Simulation summary

YMgGa4 in P-6m2 by r2SCAN meta-GGA → reflectivity (450 nm) 69 %, reflectivity (550 nm) 62 %, reflectivity (633 nm) 66 %, reflectivity (650 nm) 67 %
SrRh6GeAs3 in #187 by r2SCAN meta-GGA → reflectivity (450 nm) 54 %, reflectivity (550 nm) 51 %, reflectivity (633 nm) 52 %, reflectivity (650 nm) 53 %